Computed values

| formula | space group | case | functional | electron DP constant [eV] |
|---|---|---|---|---|
| MgHg2Se3 | Imm2 | temperature: 900, bands: hse06, carriers: electrons, doping: 19 | strained cells' levels (r2SCAN, without spin-orbit coupling) | 3.6 |